When a Hf_Al-Si_Al pair in θ-aluminum(III) oxide (charge -1, spin 1/2, on the Al site with 4 O at a mean 1.77 Å and the Al site with 6 O at a mean 1.93 Å, about Cs symmetry, nucleus: Al with 6 O at 1.78 to 1.98 Å, 3.08 Å from the atom with the most spin, mean of 2 alike) is calculated with r²SCAN on HSE06 geometries, the quadrupole coupling eQVzz/h of ²⁷Al is -5.56 MHz and the net spin on the atom (in its Voronoi cell) is 0.008 electrons.

We ran r2SCAN meta-GGA on elemental ruthenium (Ru) (Fm3̄m, #225) (under (001)[110] shear, all other stress components relaxed) (remark: not checked against measurements; approximate; only a few wavevectors were tested) and found that its true stress at the first instability (by a soft phonon) is 14.7 GPa and its engineering shear strain at the first instability is 5.8 %.